compound; symmetry; case; method; remark; result; measured
rhombohedral Al2PAs; R3m, No. 160; -; GGA-PBEsol; -; "polycrystalline transverse sound velocity 3.724 km/s; Debye temperature derived from elastic moduli 442.7 K"; -
cubic PbZrSr2O6; Fm-3m, No. 225; -; r²SCAN; -; volume per atom 14.7 Å^3/atom; -
hexagonal AlB3N2P2; P-6m2, No. 187; -; LDA; -; enthalpy of formation -0.21 eV per atom; -
orthorhombic AlAgSeS; I212121, No. 24; (001) plane strained biaxially by -3%, remaining dimensions unchanged; GGA-PBEsol; without LO-TO splitting; ω_max(Γ) 459 cm⁻¹; -
cubic GaNi2Mg; Fm-3m, No. 225; -; r²SCAN; -; volume per atom 12.5 Å^3/atom; -
rhombohedral AlScO3; R32, No. 155; -; GGA-PBE; -; "ρ_calc 3.858 g cm⁻³; average nearest-neighbor distance 1.973 Å; lattice constant a 5.107 Å; lattice constant c 13.71 Å; average nearest-neighbor distance at the 6-coordinate Sc site 2.122 Å"; AlScO3 (perovskite, Pnma): density = 4.28 g/cm³
CdHgMg2Se4; Pmm2; -; PBEsol+D3; -; theoretical energy band gap 0.79 eV; -
hexagonal InAlO3; P63/mmc, No. 194; -; GGA-PBE; -; "ρ_calc 5.609 g cm⁻³; average nearest-neighbor distance 1.958 Å; lattice constant a 3.286 Å; lattice constant c 12.02 Å; average nearest-neighbor distance at the 5-coordinate Al site 1.898 Å"; -